DFT results

formula	case	theory	remark	Mg–N distance for the bond formed in the reaction, in the product [Å]
otherwise H-covered GaN(0001)	reaction Mg(C5H5)2(g) + NH2* → NH(MgC5H5)* + C5H6(g) (exchange with a surface group; the two bonds swap partners) at a surface Ga atom, H on three top atoms in four, a neighbouring Ga bears H, 1.05 nm² cell	r2SCAN+rVV10	the surface rearranged as it relaxed	2.01